Calculations on NaLa2(CO3)3F (space group P-6m2, no. 187) with r²SCAN yield an upper limit of the phonon spectrum of 1568 cm^-1, a highest Γ-point LO phonon wavenumber of 1568 cm^-1, a centroid of the phonon DOS of 514 cm^-1, a Debye temperature from the mean lattice vibrational frequency of 985 K, a widest phononic band gap of 262 cm^-1 and a zero-point energy (ZPE) of 95.5 meV per atom. With r²SCAN, we obtain for the Ga(2p) photoemission peak of spinel zinc gallium oxide (space group Fd-3m, no. 227) (reference: gallium, in space group 64) an E_B measured from E_VBM of 1115.10 eV, a XPS binding energy shift of -1.30 eV, an initial-state BE shift of -3.47 eV and a final-state relaxation component of ΔBE of 2.18 eV. Calculations on Cd3Se2S (space group Cc, no. 9) with r2SCAN+rVV10 and r2SCAN (remark: signs depend on the cell's orientation) yield a d11 of 4.7 pC/N, a d12 of -4.7 pC/N, a d13 of 0.0 pC/N, a d15 of 6.3 pC/N, a d24 of 7.0 pC/N and a d26 of -9.2 pC/N. Calculations on Ca3In2As4 (space group Pnnm) (at 600 K) with r2SCAN+rVV10 yield a κ_L along a of 0.74 W/m-K, a lattice thermal conductivity along [010] of 0.88 W/m-K and a c-axis lattice thermal conductivity of 1.5 W/m-K. With r²SCAN, we obtain for Tb(HCO2)3 (space group R3m) an α_e of 3.84, an electron polaron stabilization energy of 205 meV, an electron polaron effective mass of 3.1 m0, a Fröhlich electron-phonon coupling parameter for holes of 7.04 and an average ħω_LO of 51 meV. Calculations on KNa2GaO3 (space group Pnma, no. 62) (at 300 K) with r²SCAN yield a phonon frequency below which 50% of the heat is carried for a grain size of 100 nm of 61 cm^-1 and a phonon frequency below which 90% of the heat is carried for a grain size of 100 nm of 294 cm^-1. Calculations on CaAg2SnS4 (space group I-42m, no. 121) with r2SCAN with spin–orbit coupling yield a thermopower S (undoped, T = 900 K) of -536 uV/K. Calculations on hole carriers in TbAgPb (space group P63mc, no. 186) with r2SCAN with spin–orbit coupling (remark: The undoped crystal's own electrons and holes change the coefficient by 10 μV/K or more up to 10²⁰ per cm³ at 300 K, up to 10²⁰ at 600 K and up to 10²¹ at 900 K, and the second set's often at heavier doping and lower temperature too. Those values, of which some even have their sign reversed, hang on the overlap, and on giving electrons and holes the same relaxation time. r2SCAN can close a real gap. In the DFT code and without spin-orbit coupling, HSE06 gives these bands no gap) yield a thermopower S with 1e+18 carriers/cm³ at 900 K of -33 uV/K, a thermopower S with 1e+19 carriers/cm³ at 900 K of -33 uV/K, a thermopower S with 1e+20 carriers/cm³ at 900 K of -30 uV/K and a thermopower S with 1e+21 carriers/cm³ at 900 K of 25 uV/K.